Relaxed structures from a DFT study of P on B's site at the B core of the 30° Shockley partial in BP (F-43m)

They can include metastable forms and reference structures, such as a clean host or a free molecule. Learned potentials proposed many of the starting structures, and made any amorphous part.

The defect in the dipole's cell (B287P289, charge +2), relaxed in r2SCAN:
576
Lattice="17.1489 -15.7539 0.7958 16.2748 15.7539 -0.6512 0 0 12.8304" pbc="T T T"
P 10.005 7.531 -0.248
B 11.878 8.177 -0.155
B 22.994 8.189 -0.196
P 13.771 4.904 -0.102
P 19.333 4.91 -0.083
B 15.624 5.558 -0.082
B 21.17 5.572 -0.125
P 15.61 7.521 -0.094
P 21.155 7.525 -0.134
B 17.463 8.174 -0.09
P 17.471 10.137 -0.068
P 11.907 10.152 -0.135
B 13.778 10.801 -0.076
B 19.32 10.789 -0.086
P 17.541 2.288 -0.014
B 13.816 2.94 -0.049
B 19.374 2.949 -0.04
P 13.833 12.765 -0.012
P 19.346 12.752 -0.035
B 15.701 13.434 0.012
P 10.334 -0.369 0.145
P 15.788 -0.334 0.084
B 12.126 0.312 0.074
B 17.617 0.324 0.065
B 10.367 -2.345 0.241
B 21.454 -2.278 0.208
P 23.393 -5.566 0.357
B 8.579 -5.028 0.378
B 25.277 -4.906 0.443
P 8.581 -3.116 0.374
P 25.097 -2.923 0.367
P 6.72 -5.629 0.469
B 4.908 -2.349 0.573
P 27.192 -2.236 0.729
P 4.96 -0.354 0.705
B 3.178 0.333 0.788
P 32.975 -0.334 0.927
B 31.16 0.341 0.972
P 3.366 2.31 0.958
B 5.266 2.95 1.032
P 27.382 -0.089 1.123
P 5.305 4.92 1.101
B 27.602 3.032 1.232
P 27.621 4.975 1.259
B 7.188 5.547 1.255
B 9.069 8.202 1.322
P 9.144 2.237 1.43
P 25.759 2.426 1.415
P 10.962 4.896 1.423
B 23.932 5.61 1.375
P 23.923 7.55 1.381
B 11.001 2.925 1.488
B 22.137 2.969 1.505
P 16.559 4.904 1.532
P 22.103 4.928 1.466
B 12.825 5.555 1.482
B 18.404 5.56 1.521
P 12.817 7.525 1.466
P 18.387 7.519 1.51
B 14.679 8.177 1.506
B 20.232 8.173 1.481
P 14.697 10.143 1.531
P 20.233 10.127 1.498
B 16.556 10.799 1.546
P 7.675 -0.543 1.597
B 20.399 0.335 1.642
P 14.761 2.285 1.58
P 20.312 2.298 1.565
B 16.604 2.942 1.578
P 16.599 12.764 1.605
B 18.453 13.425 1.596
B 16.83 -12.769 1.747
P 13.024 -0.344 1.711
P 18.569 -0.329 1.672
P 24.059 -0.266 1.662
B 9.384 0.289 1.715
B 14.854 0.322 1.68
P 14.974 -13.427 1.755
P 16.87 -10.805 1.806
B 18.73 -10.154 1.823
P 18.743 -8.187 1.847
B 15.036 -7.529 1.843
P 15.019 -5.57 1.832
B 16.863 -4.914 1.821
P 11.288 -2.98 1.848
P 16.818 -2.951 1.775
B 13.111 -2.307 1.788
B 18.659 -2.292 1.772
B 13.189 -10.136 1.854
P 13.191 -8.182 1.872
B 20.606 -7.538 1.888
P 20.592 -5.567 1.871
B 11.319 -4.939 1.886
B 22.454 -4.905 1.932
P 22.398 -2.932 1.866
B 24.25 -2.224 1.937
P 24.35 -8.216 2.03
B 9.497 -7.563 1.969
P 9.491 -5.621 1.975
B 7.65 -2.439 1.964
B 25.727 0.569 2.02
P 26.227 -5.559 2.104
B 5.8 -4.983 2.095
P 5.813 -3.039 2.127
B 28.123 -4.956 2.26
B 6.029 0.294 2.278
B 30.105 -2.3 2.407
P 2.272 -0.342 2.375
B 0.456 0.334 2.421
P 28.252 -3.005 2.475
P 30.264 -0.321 2.569
P 6.215 2.257 2.628
B 28.493 0.366 2.683
P 28.522 2.361 2.79
B 8.131 2.864 2.941
P 8.132 4.866 2.904
B 26.698 5.62 2.885
B 24.833 3.125 2.989
P 24.838 5.024 2.976
B 10.005 5.543 2.992
P 10.005 7.532 2.963
B 23.001 8.181 3.012
P 11.96 2.273 3.14
P 23.05 2.339 3.115
P 13.768 4.903 3.106
P 19.338 4.908 3.124
B 15.622 5.557 3.126
B 21.176 5.57 3.082
P 15.61 7.521 3.114
P 21.158 7.525 3.073
B 11.878 8.175 3.056
B 17.463 8.176 3.118
P 11.904 10.148 3.091
P 17.474 10.139 3.139
B 13.775 10.802 3.138
B 19.326 10.793 3.12
B 23.083 0.358 3.222
P 17.547 2.288 3.192
B 13.811 2.938 3.16
B 19.381 2.948 3.167
P 13.834 12.77 3.221
P 19.362 12.757 3.17
B 15.698 13.435 3.228
P 17.731 -13.435 3.34
P 15.804 -0.333 3.288
P 21.295 -0.313 3.282
B 12.066 0.311 3.303
B 17.636 0.326 3.269
B 14.085 -12.754 3.388
B 19.603 -12.775 3.364
P 14.105 -10.793 3.439
P 19.651 -10.81 3.428
B 15.955 -10.145 3.421
P 15.961 -8.183 3.443
B 17.814 -7.531 3.447
P 17.797 -5.568 3.435
B 14.089 -4.919 3.436
P 14.048 -2.959 3.393
P 19.602 -2.95 3.402
B 15.881 -2.296 3.367
B 21.445 -2.276 3.429
P 10.232 -0.376 3.374
B 21.525 -10.167 3.489
P 10.427 -8.197 3.548
P 21.543 -8.192 3.508
B 12.266 -7.535 3.488
P 12.253 -5.582 3.478
B 19.65 -4.914 3.456
B 10.352 -2.331 3.453
B 23.415 -7.542 3.599
P 23.414 -5.554 3.569
B 8.554 -4.962 3.591
P 8.541 -3.002 3.589
P 25.3 -2.882 3.612
P 6.718 -5.624 3.677
B 25.29 -4.876 3.658
B 4.941 -2.351 3.778
P 5.08 -0.373 3.886
B 25.793 0.54 3.888
B 27.226 -2.25 3.955
B 3.251 0.323 3.967
P 27.475 -0.282 4.209
P 32.954 -0.333 4.16
B 31.135 0.341 4.215
P 3.379 2.304 4.157
B 5.273 2.942 4.228
P 5.309 4.917 4.304
B 27.613 3.038 4.418
P 25.791 2.4 4.485
P 27.625 4.977 4.46
B 7.19 5.547 4.46
B 9.068 8.207 4.532
P 9.118 2.228 4.646
P 10.956 4.891 4.632
B 23.931 5.613 4.611
P 23.923 7.552 4.606
B 10.989 2.917 4.698
B 22.132 2.971 4.725
P 16.56 4.904 4.738
P 22.101 4.929 4.683
B 12.822 5.551 4.69
B 18.404 5.559 4.727
P 12.816 7.521 4.675
P 18.387 7.518 4.717
B 14.679 8.175 4.713
B 20.23 8.171 4.688
P 14.699 10.141 4.739
P 20.23 10.124 4.708
P 24.174 -0.265 4.766
P 14.764 2.285 4.784
P 20.309 2.299 4.782
B 16.605 2.942 4.783
B 16.559 10.798 4.753
P 16.604 12.763 4.811
B 18.46 13.425 4.798
P 13.041 -0.343 4.9
P 18.56 -0.329 4.896
B 14.864 0.322 4.874
B 20.383 0.335 4.873
P 14.969 -13.427 4.973
B 16.826 -12.768 4.961
P 16.868 -10.804 5.016
B 18.729 -10.152 5.033
P 15.018 -5.569 5.041
B 16.862 -4.914 5.03
P 11.292 -2.981 5.047
P 16.816 -2.951 4.985
B 13.114 -2.307 4.989
B 18.657 -2.293 4.984
B 9.275 0.278 4.984
B 13.19 -10.134 5.06
P 13.192 -8.181 5.08
P 18.744 -8.185 5.055
B 15.036 -7.528 5.051
B 20.608 -7.533 5.096
P 20.599 -5.562 5.078
B 11.321 -4.94 5.088
B 22.464 -4.896 5.135
P 22.434 -2.921 5.066
B 24.299 -2.22 5.11
P 24.352 -8.215 5.236
B 9.498 -7.564 5.166
P 9.492 -5.623 5.163
P 26.229 -5.554 5.309
B 5.795 -4.987 5.308
B 7.624 -2.431 5.262
P 5.799 -3.046 5.353
B 28.11 -4.921 5.469
P 28.154 -2.943 5.559
B 30.048 -2.303 5.617
P 2.301 -0.343 5.561
B 0.484 0.335 5.612
B 5.914 0.312 5.552
P 7.614 -0.539 5.666
P 30.164 -0.319 5.801
P 6.19 2.27 5.849
B 28.321 0.369 5.887
P 28.472 2.346 5.995
P 8.127 4.87 6.113
B 26.703 5.61 6.092
B 8.121 2.874 6.153
B 24.897 2.967 6.183
P 24.871 4.939 6.178
B 10.003 5.544 6.2
P 10.005 7.532 6.167
B 22.994 8.19 6.22
P 11.969 2.274 6.343
P 23.078 2.318 6.316
P 13.771 4.903 6.313
P 19.333 4.91 6.332
B 15.624 5.557 6.333
B 21.17 5.572 6.29
P 15.611 7.521 6.321
P 21.155 7.526 6.281
B 11.877 8.181 6.259
B 17.463 8.174 6.325
P 17.472 10.137 6.347
P 11.898 10.157 6.279
B 13.772 10.805 6.34
B 19.321 10.789 6.329
B 23.218 0.363 6.399
P 17.541 2.288 6.401
B 13.816 2.94 6.366
B 19.374 2.95 6.376
P 13.825 12.772 6.405
P 19.347 12.752 6.381
B 15.696 13.432 6.428
P 17.741 -13.435 6.544
P 15.788 -0.334 6.499
P 21.37 -0.316 6.468
B 12.126 0.312 6.489
B 17.616 0.325 6.48
B 14.056 -12.763 6.599
B 19.611 -12.777 6.567
P 14.096 -10.8 6.648
P 19.655 -10.811 6.633
B 15.949 -10.148 6.629
P 17.8 -5.567 6.641
B 14.085 -4.919 6.644
P 14.043 -2.958 6.601
P 19.612 -2.946 6.605
B 15.876 -2.297 6.575
B 21.463 -2.278 6.625
P 10.334 -0.369 6.56
B 21.528 -10.17 6.694
P 15.96 -8.185 6.65
P 21.544 -8.193 6.714
B 12.263 -7.537 6.695
B 17.813 -7.531 6.654
P 12.247 -5.582 6.687
B 19.654 -4.911 6.661
B 10.367 -2.345 6.657
P 10.421 -8.196 6.756
B 23.415 -7.541 6.805
P 23.415 -5.552 6.774
B 8.579 -5.027 6.793
P 8.581 -3.116 6.789
P 25.289 -2.863 6.817
P 6.72 -5.629 6.884
B 25.285 -4.866 6.862
B 4.909 -2.348 6.988
B 27.202 -2.246 7.145
P 4.96 -0.354 7.12
B 3.178 0.333 7.203
P 32.971 -0.335 7.343
B 31.157 0.34 7.388
P 3.366 2.31 7.373
B 5.266 2.95 7.447
P 27.364 -0.278 7.51
P 5.305 4.92 7.516
B 27.599 3.028 7.647
P 27.62 4.97 7.674
B 7.187 5.548 7.67
B 9.068 8.206 7.736
P 9.144 2.237 7.845
P 25.767 2.399 7.829
P 10.962 4.896 7.838
B 23.932 5.61 7.79
P 23.923 7.55 7.796
B 11.001 2.925 7.904
B 22.137 2.969 7.919
P 16.559 4.904 7.947
P 22.103 4.928 7.881
B 12.825 5.555 7.896
B 18.404 5.56 7.936
P 12.817 7.524 7.877
P 18.387 7.519 7.925
B 14.679 8.176 7.92
B 20.232 8.173 7.897
P 14.696 10.143 7.941
P 20.233 10.127 7.914
P 7.675 -0.543 8.012
P 14.761 2.285 7.995
P 20.313 2.298 7.979
B 16.603 2.942 7.993
B 16.556 10.799 7.961
P 16.6 12.764 8.017
B 18.454 13.425 8.011
P 13.024 -0.344 8.126
P 18.569 -0.329 8.086
P 24.071 -0.271 8.08
B 9.384 0.289 8.13
B 14.853 0.322 8.095
B 20.399 0.335 8.054
P 14.972 -13.429 8.17
B 16.828 -12.769 8.162
P 16.869 -10.805 8.221
B 18.73 -10.154 8.238
P 15.018 -5.57 8.247
B 16.863 -4.914 8.235
P 16.817 -2.951 8.189
B 13.111 -2.307 8.203
B 18.659 -2.292 8.184
B 13.186 -10.138 8.27
P 13.19 -8.183 8.287
P 18.744 -8.187 8.262
B 15.035 -7.529 8.258
B 20.606 -7.536 8.302
P 20.596 -5.566 8.284
B 11.319 -4.939 8.301
B 22.457 -4.902 8.341
P 11.288 -2.98 8.263
P 22.422 -2.93 8.273
B 24.272 -2.228 8.324
P 24.351 -8.215 8.442
B 9.497 -7.563 8.384
P 9.491 -5.621 8.39
B 7.65 -2.439 8.38
B 25.759 0.538 8.402
P 26.231 -5.557 8.506
B 5.8 -4.982 8.511
P 5.813 -3.039 8.543
B 28.114 -4.927 8.663
P 28.161 -2.953 8.716
B 6.029 0.294 8.694
B 30.062 -2.309 8.807
P 2.271 -0.342 8.79
B 0.455 0.334 8.834
P 30.248 -0.33 8.975
P 6.215 2.257 9.043
B 28.47 0.343 9.051
P 28.516 2.339 9.192
P 8.132 4.866 9.318
B 26.697 5.619 9.298
B 8.131 2.864 9.356
B 24.836 3.118 9.394
P 24.839 5.018 9.389
B 10.005 5.542 9.407
P 10.004 7.53 9.373
B 23.001 8.181 9.427
P 23.051 2.339 9.527
P 13.768 4.903 9.521
P 19.338 4.909 9.539
B 15.622 5.557 9.541
B 21.176 5.57 9.497
P 15.61 7.521 9.528
P 21.158 7.525 9.488
B 11.878 8.174 9.467
B 17.463 8.175 9.533
P 11.903 10.147 9.472
B 13.774 10.801 9.548
B 19.326 10.793 9.535
B 23.079 0.36 9.625
P 11.96 2.273 9.555
P 17.547 2.288 9.607
B 13.811 2.938 9.576
B 19.381 2.948 9.582
P 17.474 10.139 9.553
P 13.832 12.77 9.6
P 19.362 12.757 9.585
B 15.697 13.434 9.638
P 15.804 -0.333 9.703
P 21.294 -0.313 9.693
B 12.066 0.312 9.718
B 17.635 0.325 9.683
P 17.731 -13.435 9.754
B 14.077 -12.758 9.8
B 19.603 -12.776 9.779
P 19.651 -10.811 9.843
B 15.952 -10.146 9.835
P 17.796 -5.569 9.848
P 14.048 -2.959 9.808
P 19.599 -2.95 9.812
B 15.881 -2.297 9.782
B 21.441 -2.277 9.825
P 10.232 -0.376 9.79
P 14.103 -10.797 9.853
B 21.525 -10.168 9.903
P 15.96 -8.184 9.857
P 21.542 -8.193 9.922
B 12.266 -7.535 9.902
B 17.813 -7.532 9.861
P 12.253 -5.582 9.893
B 14.089 -4.919 9.851
B 19.649 -4.914 9.867
B 10.352 -2.331 9.869
P 10.427 -8.198 9.963
B 23.414 -7.543 10.012
P 23.412 -5.556 9.977
B 8.554 -4.962 10.007
P 8.541 -3.002 10.005
P 25.293 -2.883 10.005
P 6.718 -5.624 10.093
B 25.287 -4.877 10.06
B 4.941 -2.351 10.193
B 27.218 -2.257 10.3
P 5.08 -0.373 10.302
B 25.79 0.532 10.29
B 3.251 0.322 10.381
P 27.471 -0.289 10.598
P 32.951 -0.334 10.571
B 31.131 0.34 10.615
P 3.378 2.303 10.572
B 5.273 2.941 10.643
P 5.309 4.915 10.718
B 27.611 3.035 10.818
P 25.789 2.394 10.893
P 27.624 4.975 10.871
B 7.189 5.544 10.875
B 9.067 8.2 10.945
P 10.956 4.891 11.047
B 23.931 5.611 11.022
P 23.923 7.551 11.02
P 9.118 2.228 11.061
B 10.989 2.917 11.114
B 22.132 2.971 11.137
P 22.101 4.929 11.097
B 12.822 5.551 11.105
B 18.404 5.559 11.142
P 12.816 7.522 11.086
P 18.387 7.518 11.132
B 14.679 8.175 11.128
B 20.23 8.171 11.103
P 14.699 10.141 11.149
P 20.23 10.124 11.123
P 24.164 -0.259 11.171
P 14.764 2.285 11.2
P 20.309 2.298 11.196
B 16.605 2.942 11.198
P 16.56 4.904 11.153
B 16.558 10.798 11.167
P 16.604 12.763 11.222
B 18.459 13.425 11.213
P 13.041 -0.343 11.315
P 18.559 -0.329 11.311
B 14.864 0.322 11.289
B 20.382 0.334 11.285
P 14.968 -13.428 11.382
B 16.826 -12.769 11.375
P 16.867 -10.804 11.43
B 18.728 -10.153 11.447
B 16.862 -4.914 11.444
P 16.816 -2.952 11.399
B 13.115 -2.307 11.404
B 18.656 -2.293 11.396
B 9.275 0.278 11.399
B 13.19 -10.135 11.473
P 13.192 -8.182 11.494
P 18.742 -8.186 11.47
B 15.036 -7.529 11.466
B 20.606 -7.536 11.51
P 15.018 -5.57 11.456
P 20.593 -5.566 11.49
B 11.321 -4.94 11.503
B 22.456 -4.903 11.543
P 11.292 -2.981 11.463
P 22.403 -2.929 11.469
B 24.257 -2.217 11.476
P 24.35 -8.219 11.648
B 9.498 -7.564 11.58
P 9.492 -5.623 11.578
P 26.222 -5.563 11.707
B 5.795 -4.987 11.723
B 7.624 -2.431 11.677
P 5.799 -3.046 11.769
P 28.229 -3.005 11.801
B 28.113 -4.963 11.871
B 30.079 -2.301 12.018
P 2.3 -0.343 11.975
B 0.483 0.334 12.024
B 5.914 0.312 11.967
P 7.614 -0.539 12.081
P 30.173 -0.316 12.209
B 28.334 0.382 12.267
P 6.19 2.27 12.265
P 28.478 2.363 12.398
P 8.127 4.87 12.529
B 26.703 5.609 12.504
B 8.121 2.873 12.568
B 24.895 2.968 12.59
P 24.87 4.941 12.591
B 10.003 5.542 12.615
P 23.075 2.32 12.729
B 23.214 0.363 12.809
P 11.969 2.274 12.759
P 21.365 -0.315 12.882
P 17.74 -13.436 12.957
B 14.062 -12.761 13.01
B 19.61 -12.778 12.982
P 19.653 -10.812 13.048
B 15.95 -10.148 13.044
P 14.043 -2.958 13.016
P 19.605 -2.946 13.02
B 15.876 -2.297 12.991
P 14.097 -10.797 13.061
B 21.527 -10.173 13.109
P 15.96 -8.184 13.065
P 21.54 -8.197 13.129
B 12.264 -7.537 13.11
B 17.813 -7.532 13.069
P 12.247 -5.582 13.102
P 17.798 -5.567 13.057
B 14.085 -4.919 13.059
B 19.652 -4.912 13.076
P 10.422 -8.196 13.171
B 23.412 -7.552 13.22
